Compound & Case & Theory & Remark & Lower bound of the common logarithm of the Cl-terminated Si to SiO2 uptake-rate ratio at T = 150 °C & Lower bound of the common logarithm of the Cl-terminated Si to SiO2 uptake-rate ratio at T = 250 °C & Upper limit of log10 selectivity (ratio of uptake rates) for Cl-terminated Si over SiO2 at 150 °C & Upper limit of log10 selectivity (ratio of uptake rates) for Cl-terminated Si over SiO2 at 250 °C \\
\hline
Si(100)-(2×1) with Cl-Si-Si-Cl dimers versus OH-terminated amorphous SiO2 (4.1 groups/nm²) & initial uptake of HfCl4 after the inhibitor (dimethylamino)trimethylsilane (100 Pa; a full layer wherever it stays), precursor partial pressure 10 Pa & transition-state theory on rev-vdW-DF2//r2SCAN+rVV10 (no better than guessing on published processes) & this method missed its lab check on sticking probabilities; first steps on ideal surfaces, not a film's selectivity; one patch of a glass that a learned potential made; the limits are for a further step that takes 1 s or no time; the slab has a lower form; this approach missed its lab check on selectivity; uptake on Cl-terminated Si is rough; uptake on SiO2 may be too high & -22.6 & -20.4 & -12.9 & -10.4 \\